Computed values

At the DFT-PBEsol level, LaAg8Zn4 (space group C2/m, monoclinic) shows a density of states within about 0.4 eV of the Fermi level of 0.417 states/eV per atom.
At the sX-LDA level, a KNaCdSnS4(100) slab (space group I-4, tetragonal) (17.4 Å thick layer) (remark: doubtful: it includes the strain energy of another functional's geometry) shows a surface energy of 0.40 J/m².
According to DFT (r2SCAN), SrVSi2O7 (space group P2_1/m, monoclinic) has a lattice constant a of 5.308 Å, a lattice constant b of 7.031 Å and a lattice constant c of 7.769 Å.
According to MACE-MPA-0 (machine-learned potential), a neutral Al-on-Mg antisite (site 3 of 3) in Mg3Al2GeO8 (space group Cm) (28-atom cell, from the pure elements) (remark: doubtful: it relaxed to a cell whose proportions differ from the given one's by over 8%) has a formation energy of 0.17 eV.
According to r2SCAN+SOC, the (010) surface of IrRhAl4 (space group C2/m) (3.6 Å film) has a work function of 3.93 eV.
At the PBEsol+DMFT level, W at the Ga position (WGa) in Heusler FeCo2Ga (1/8 substitution) shows a largest lasting moment of a d shell in the paramagnet of 2.612 μB and a largest instantaneous moment of a d shell of 2.800 μB.
According to rev-vdW-DF2, a Lu-on-Sb substitution (site 1 of 3) in hexagonal Sb2Te (1 in 24) has a substitution energy of -0.99 eV.
According to DD-r2SCANH, M'-LuTaO4 has a calculated widest gap near the Fermi level of 6.673 eV and a calculated gap between filled and empty levels of 6.673 eV.
According to DFT (LDA), a neutral Zn-on-Ca antisite in Ca2AgZn4Ge3 (space group P-4m2) (30-atom cell) has a density of states within about 0.4 eV of the Fermi level of 0.264 states/eV per atom.
At the HSEsol level, a CdHg2SeO6(100) slab (space group P-1, triclinic) (11.9 Å thick layer) shows a calculated smallest direct gap of 2.893 eV.
At the mBEEF level, Ca2Pd4PAs3 (space group P-4m2, tetragonal) shows a density of states within about 0.4 eV of the Fermi level of 0.443 states/eV per atom.
At the hybrid DFT (HSE06) level, the (101) surface of Ba2CaCu2ZnO6 (space group P4/mmm) (3.7 Å film) shows a density of states within about 0.2 eV of the Fermi level of 0.241 states/eV per atom.
According to DFT (r2SCAN), a Ru5Pt2(010) slab (space group Immm, orthorhombic) (9.5 Å thick layer) has a mean distance to the nearest neighbour of 2.610 Å, a distance between the film's outermost nuclei of 7.604 Å and a shortest distance between two atoms of 2.541 Å.
According to MACE-MPA-0 (machine-learned potential), the (010) surface of Ca3Zn (space group Pnma) (9.9 Å film) has a surface energy of 0.47 J/m².
According to hybrid DFT (HSE06), a neutral vacant Au site (VAu) in Rb3K2AuBi2 (space group R-3m, rhombohedral) (calculated in a cell of 32 atoms) has a mean outward shift of the defect site's first shell of neighbours of -0.194 Å and a largest shift of a host atom of 0.194 Å.
According to PBEsol+DMFT, CoPt3Cu5 (space group Fmm2, orthorhombic) has a calculated band gap of 0.00 eV.
According to SG4, BaScO3 (space group Pm-3m, cubic) has a density of states within about 0.4 eV of the Fermi level of 0.995 states/eV per atom.
According to hybrid DFT (HSE06), MnSbSe2Br (space group Pnma, orthorhombic) (remark: not the ground state) has a largest spin moment on one atom of 4.619 μB.
According to hybrid DFT (HSE06), a neutral Ta vacancy (3-fold site) in Ta3Mo3Al2C4 (space group P-3m1) (48-atom cell, from the pure elements) (remark: doubtful: it includes the strain energy of another functional's geometry) has a formation energy of 3.29 eV.
According to PET-MAD-S 1.6 (machine-learned potential), LiPb5Cd2Te8 (space group P1, triclinic) (distant dopant pair) has an interaction energy of the pair (negative for attraction) of 0.160 eV.
At the DFT (LDA) level, the (001) surface of TaPt8 (space group I4/mmm) (7.8 Å film) (remark: doubtful: it includes the strain energy of another functional's geometry) shows a surface energy of 2.93 J/m².
At the r2SCAN+D3(BJ) level, AlTe (space group C2/m) shows a lattice constant a of 18.00 Å, a lattice constant b of 4.092 Å, a lattice constant c of 10.71 Å, a density of 4.078 g/cm³, a mean distance to the nearest neighbour of 2.603 Å and a β of the conventional cell of 106.7 °.
According to DFT-PBEsol, Nb2PtNi (space group P4/mmm, tetragonal) has a density of states within about 0.4 eV of the Fermi level of 0.728 states/eV per atom.
According to DFT (r2SCAN), a Ta5Ru6Ni(001) slab (space group Immm, orthorhombic) (19.1 Å thick layer) has a density of states within about 0.2 eV of the Fermi level of 0.604 states/eV per atom.